Calculated properties

| Crystal | Symmetry | Theory | Remark | Result |
|---|---|---|---|---|
| TlMnICl2 | P21/m | r2SCAN+U+rVV10 | - | field gradient Vzz (Tl) -3.24 ×10²¹ V/m²; field gradient's asymmetry (Tl) 1; field gradient Vzz (Mn) -4.77 ×10²¹ V/m²; field gradient's asymmetry (Mn) 0.53; quadrupole coupling size (Mn) 38.0 MHz; highest NQR line (Mn) 10.9 MHz |
| KAg2Cl3 | Cmcm | r2SCAN+rVV10 | - | energy above hull 84 meV/atom; cohesive energy 2.99 eV/atom; density 3.60 g/cm³ |
| RbK3Sb2O5 | No. 8 | r2SCAN meta-GGA | - | formation energy -1.66 eV/atom |
| orthorhombic Ti$_{3}$Sn | Pmmn, orthorhombic | r2SCAN meta-GGA | - | calculated band gap with spin-orbit coupling 0.00 eV |
| Y8AuTe4Se3 | No. 166 | r2SCAN+rVV10 | - | mean Bader basin volume (Y) 16.6 Å³; mean Bader basin volume (Au) 37.9 Å³; mean Bader basin volume (Te) 40.1 Å³; mean Bader basin volume (Se) 32.7 Å³ |
| BeCl2 | I41/acd | r2SCAN with spin–orbit coupling | - | valence spin splitting 0.00 meV; valence spin splitting coefficient α 0.00 eV Å; conduction spin splitting 0.00 meV; conduction spin splitting coefficient α 0.00 eV Å |
| tetragonal Cr$_{2}$Pd$_{9}$Te | P4/mmm, tetragonal | r2SCAN meta-GGA | metallic, and in good metals electrons carry most of the heat | bulk over shear modulus 3.81; longitudinal sound speed 4.48 km/s; transverse sound speed 1.98 km/s; mean sound speed 2.23 km/s; Debye temperature 267 K; minimum lattice thermal conductivity 0.76 W/(m K) |
| tetragonal MnNi$_{2}$Au | P4/mmm, tetragonal | r2SCAN meta-GGA | - | shear modulus 81.3 GPa; Young's modulus 210 GPa; Poisson ratio 0.29; density 11.8 g/cm³; hydrostatic bulk modulus 170 GPa; universal anisotropy index 0.67 |
| tetragonal NiOTe | P4/nmm, tetragonal | r2SCAN meta-GGA | - | bulk over shear modulus 2.45; longitudinal sound speed 4.41 km/s; transverse sound speed 2.27 km/s; mean sound speed 2.54 km/s; Debye temperature 291 K; minimum lattice thermal conductivity 0.74 W/(m K) |
| tetragonal BaMgAlSn$_{2}$ | I-4m2, tetragonal | r2SCAN meta-GGA | - | unscreened plasma energy of free electrons 3.85 eV; least unscreened plasma energy over polarisations 3.03 eV; lowest plasmon 11.56 eV; sunlight absorbed by an opaque piece 48 %; daylight through a 10 nm film 19 %; width of hyperbolic range 0.00 eV |
| orthorhombic MgInGa$_{6}$ | Pmm2, orthorhombic | r2SCAN meta-GGA | - | formation energy 0.04 eV/atom |
| tetragonal TaAgZn$_{2}$ | P4/mmm, tetragonal | r2SCAN meta-GGA | - | interband ε2 (3 eV) 12; interband ε2 (5 eV) 8.7 |
| Tl3Ga9O2S13 | P-6 | r2SCAN shifted to the HSE06 gap | - | refractive index at long wavelengths 2.35; electronic permittivity 5.51; refractive index at 589 nm 2.47; birefringence at long wavelengths 0.023; birefringence at 589 nm 0.021; Abbe number 15 |
| monoclinic Na$_{3}$Bi$_{2}$PuS$_{6}$ | C2/m, monoclinic | r2SCAN meta-GGA | - | electron density of states mass 6.9 m_e; effective density of conduction states at 300 K 4.5e+20 per cm³; distance to the next conduction band of its spin 0.01 eV; hole density of states mass 23 m_e; effective density of valence states at 300 K 2.8e+21 per cm³; distance to the next valence band of its spin 0.20 eV |
| Ba2NiPdZn6 | Fm-3m | r2SCAN meta-GGA | - | colour CIELAB (L*) 77; colour CIELAB (a*) -8; colour CIELAB (b*) -4; colour CIELAB (C*) 9 |
| orthorhombic Y$_{3}$Ga$_{5}$ | Cmcm, orthorhombic | r2SCAN meta-GGA | - | volume 21.1 Å³/atom |
| monoclinic Mn$_{2}$Nb$_{3}$VO$_{12}$ | Pc, monoclinic | r2SCAN+U | - | mean Bader basin volume (Mn) 9.6 Å³; mean Bader basin volume (Nb) 9.3 Å³; mean Bader basin volume (V) 6.6 Å³; mean Bader basin volume (O) 12.7 Å³ |
| Bi6MgO8(SO4)2 | C2 | r2SCAN meta-GGA | - | volume 14.6 Å³/atom |
| monoclinic ScTa$_{6}$C$_{3}$S$_{6}$ | C2/m, monoclinic | r2SCAN meta-GGA | - | elastic constant (C11) 276 GPa; elastic constant (C12) 73.6 GPa; elastic constant (C13) 66.4 GPa; elastic constant (C22) 274 GPa; elastic constant (C23) 66.0 GPa; elastic constant (C33) 188 GPa |
| tetragonal La$_{2}$Au$_{4}$ZnGa$_{3}$ | P-4m2, tetragonal | r2SCAN meta-GGA | - | states at the Fermi level per eV per atom of its element (La 5d) 1.04; states at the Fermi level per eV per atom of its element (La 4f) 0.10; states at the Fermi level per eV per atom of its element (Au 5d) 0.11; states at the Fermi level per eV per atom of its element (Zn 3d) 0.009; states at the Fermi level per eV per atom of its element (Ga 4s) 0.037; states at the Fermi level per eV per atom of its element (Ga 4p) 0.56 |
| triclinic Ba$_{3}$Bi$_{2}$F$_{12}$ | P1, triclinic | r2SCAN meta-GGA | - | electron density of states mass 2.5 m_e; effective density of conduction states at 300 K 9.9e+19 per cm³; distance to the next conduction band 0.18 eV; hole mass 12 m_e; hole density of states mass 8.1 m_e; effective density of valence states at 300 K 5.8e+20 per cm³ |
| orthorhombic Li$_{5}$BS$_{4}$ | Pmmn, orthorhombic | r2SCAN meta-GGA | - | hole mass (along a) 0.63 m_e; hole mass (along b) 5.3 m_e; hole mass (along c) 6.1 m_e |
| tetragonal Y$_{2}$Pd$_{3}$AuAl$_{4}$ | P-4m2, tetragonal | r2SCAN meta-GGA | - | mean Bader charge (Y) 1.77 e; mean Bader charge (Pd) -2.52 e; mean Bader charge (Au) -2.05 e; mean Bader charge (Al) 1.52 e |
| cubic PdCuAuIn | F-43m, cubic | r2SCAN meta-GGA | - | electrons per atom (filled shells, Pd 4d) 9.4; band centre from the Fermi level (filled shells, Pd 4d) -3.06 eV; electrons per atom (filled shells, Cu 3d) 9.8; band centre from the Fermi level (filled shells, Cu 3d) -2.90 eV; electrons per atom (filled shells, Au 5d) 9.7; band centre from the Fermi level (filled shells, Au 5d) -4.74 eV |
| tetragonal Tl$_{3}$Re$_{2}$OCl$_{10}$ | I4/mmm, tetragonal | HSE06 hybrid DFT | - | calculated band gap 1.18 eV |
| orthorhombic PbY$_{2}$O$_{5}$ | Pbam, orthorhombic | r2SCAN meta-GGA | - | electron mass (along b) 0.29 m_e; electron mass (along c) 0.31 m_e; electron mass (along a) 0.45 m_e |
| CoCu2Al8 | C2/m | r2SCAN meta-GGA | - | colour CIELAB (L*) 84; colour CIELAB (a*) 1; colour CIELAB (b*) -1; colour CIELAB (C*) 1 |
| BaSr3N2H2 | Cm | r2SCAN meta-GGA | - | nearest neighbours (Sr–N) 2.58 Å; nearest neighbours (Ba–N) 2.67 Å; nearest neighbours (Sr–H) 2.73 Å |
| trigonal Cs$_{3}$SrNi$_{2}$F$_{9}$ | P-3m1, trigonal | r2SCAN+U | - | electron effective mass 24.00 m_e |
| ZrCrSi | Pnma | r2SCAN meta-GGA | - | electrons per atom (filled shells, Zr 4d) 3.2; band centre from the Fermi level (filled shells, Zr 4d) -2.01 eV; electrons per atom (filled shells, Cr 3d) 5.0; band centre from the Fermi level (filled shells, Cr 3d) -1.93 eV; electrons per atom (filled shells, Si 3p) 3.1; band centre from the Fermi level (filled shells, Si 3p) -2.98 eV |
| monoclinic Ca$_{2}$P$_{2}$S$_{6}$ | P2$_{1}$/c, monoclinic | r2SCAN meta-GGA | - | mean Bader basin volume (Ca) 13.9 Å³; mean Bader basin volume (P) 10.6 Å³; mean Bader basin volume (S) 28.8 Å³ |
| monoclinic TlGa$_{3}$Cl$_{8}$ | C2/m, monoclinic | r2SCAN+rVV10 | - | electrons per atom (filled shells, Cl 3p) 5.4; band centre from the valence band top (filled shells, Cl 3p) -1.98 eV |